Computed values

Q: What does r²SCAN give for Cs4Au3Cl (No. 139)?
A: The net magnetic moment is 0.00 μB per atom.

Task: estimate the r²SCAN result for ScTi2VB8 (No. 69).
Answer: net magnetic moment 0.00 μB per atom

Task: estimate the r²SCAN result for MnHg2In4Sn2 (No. 12).
Answer: net magnetic moment 0.00 μB per atom

Q: What does r²SCAN give for Ta3B2 (No. 127)?
A: The net magnetic moment is 0.00 μB per atom.

Q: What does r²SCAN+rVV10 give for CdBe3Se4 (Pmn21)?
A: The net magnetic moment is 0.00 μB per atom.

Q: What does r²SCAN+rVV10 give for dipotassium pentaselenide (K2Se5) (No. 12)?
A: The net magnetic moment is 0.00 μB per atom.

Q: What does r²SCAN give for InGa12AlN14 (No. 146)?
A: The net magnetic moment is 0.00 μB per atom.

Task: estimate the r²SCAN+U result for Ra2FeWO6 (No. 139).
Answer: net magnetic moment 0.00 μB per atom

Q: What does r²SCAN+rVV10 give for PbSbSeSF (No. 12)?
A: The net magnetic moment is 0.00 μB per atom.

Task: estimate the PBE0 result for CsEr2TaW2O12 (No. 15) (remark: 4f moments left out).
Answer: net magnetic moment 0.00 μB per atom

Q: What does r²SCAN give for Mg2Si5O12 (No. 13)?
A: The net magnetic moment is 0.00 μB per atom.

Q: What does LDA give for strontium molybdenum trioxide (SrMoO3) (No. 221)?
A: The net magnetic moment is 0.00 μB per atom.

Q: What does r²SCAN give for Ba3Fe4O12 (No. 229)?
A: The net magnetic moment is 0.83 μB per atom.

Task: estimate the r²SCAN result for MgNi3O7 (No. 148).
Answer: net magnetic moment 0.00 μB per atom

Task: estimate the r²SCAN result for VCoAlB6 (Pbam).
Answer: net magnetic moment 0.00 μB per atom

Q: What does r²SCAN give for Na2LiMg2In3 (No. 115)?
A: The net magnetic moment is 0.00 μB per atom.

Q: What does r²SCAN+rVV10 give for famatinite Ga3AlAs4?
A: The net magnetic moment is 0.00 μB per atom.

Task: estimate the r²SCAN result for Y4ZnS3 (No. 139).
Answer: net magnetic moment 0.00 μB per atom

Task: estimate the r²SCAN result for BeSiP2 (No. 33).
Answer: net magnetic moment 0.00 μB per atom

Q: What does r²SCAN give for TiNbN2 (No. 194) (remark: the magnetic order is undecided)?
A: The net magnetic moment is 0.00 μB per atom.

Task: estimate the HSE result for Bi2Th2O6Se (No. 139).
Answer: net magnetic moment 0.00 μB per atom

Q: What does r²SCAN+rVV10 give for VIrGe (No. 216)?
A: The net magnetic moment is 0.00 μB per atom.

Q: What does r²SCAN give for RbAsP2O7 (No. 2)?
A: The net magnetic moment is 0.00 μB per atom.

Q: What does r²SCAN give for Na2TaNbO4 (No. 6)?
A: The net magnetic moment is 0.00 μB per atom.

Task: estimate the r²SCAN+rVV10 result for CoTa9O24 (No. 1).
Answer: net magnetic moment 0.00 μB per atom

Q: What does r²SCAN give for LaRu2IrB2 (No. 65)?
A: The net magnetic moment is 0.00 μB per atom.

Task: estimate the r²SCAN result for TmMgGa (No. 189) (remark: 4f moments left out).
Answer: net magnetic moment 0.00 μB per atom

Q: What does r²SCAN give for zircon-type thorium(IV) silicate?
A: The net magnetic moment is 0.00 μB per atom.

Task: estimate the r²SCAN result for TlPb6BiNiSi6O21 (P-1) (remark: the magnetic order is undecided).
Answer: net magnetic moment 0.00 μB per atom

Task: estimate the r²SCAN result for InGaSe2 (R3m).
Answer: net magnetic moment 0.00 μB per atom

Task: estimate the r²SCAN+U result for Ca3Al2Cr3O12 (No. 230) (remark: the magnetic order is undecided).
Answer: net magnetic moment 0.30 μB per atom

Task: estimate the HSEsol result for MgCd3Si4P8 (No. 1).
Answer: net magnetic moment 0.00 μB per atom